[DD-r2SCANH] O4SiTi (F-43m, No. 216), Hf(Ti) defect, 25% Hf doping: theoretical largest spacing between adjacent energy levels near the Fermi level = 8.631 eV, theoretical occupied-unoccupied gap = 8.631 eV
[HSE06] strontium calcium platinum boride (SrCaPt8B2) (P6/mmm, No. 191): D(E) averaged from about 0.4 eV below to about 0.4 eV above EF = 0.345 states/eV per atom, second-order elastic constant C11 = 146.4 GPa, second-order elastic constant C12 = 216.0 GPa, second-order elastic constant C13 = 132.4 GPa, second-order elastic constant C33 = 303.4 GPa, second-order elastic constant C44 = 52.99 GPa
[HSE06] Nb5Pd4Au intermetallic (P4/mmm, No. 123), (110) surface plane, slab thickness = 7.9 Å: E_vac − EF = 4.2 eV
[PBEsol] MgHg2Zn2Te5 (R3m), (11-20) surface, 6.7 Å film: theoretical energy band gap = 1.3 eV